| crystal | case | theory | electron effective mass [m_e] |
|---|---|---|---|
| ZrPI | sheet, +3% biaxial strain in its plane | DFT-r2SCAN | 0.72 |